Simulation summary

* tantalum tungsten chromium nitride TaW₂CrN₄ (No. 1), neutral v_W center (site 2 of 2), 32-site supercell, all Δμ = 0 relative to the elemental phases: DFT (PBEsol) E_f -0.43 eV
* CuAu-type PtNi, Ru_Ni center, 1 out of 16: DFT (r2SCAN) a-axis lattice constant 2.706 Å, lattice constant c 3.610 Å, average distance from the dopant site to its 12 nearest neighbors 2.670 Å, atomic volume change ΔΩ/Ω_0 0.782 %